DFT results

## the second transition state in the aqueous cleavage of the Ga-N bond of Ga(OH)2(H2O)-NHGa(OH)2(H2O) (a cluster model of GaN) by HF2⁻, 3 further explicit waters, etchant at 1 mol/L, a path on which the metal first binds the new group; at this point: Ga-F forms and 2 H transfers
ωB97M-V/SMD//B3LYP-D4 results
Wiberg bond order of the Ga–F bond being formed: 0.06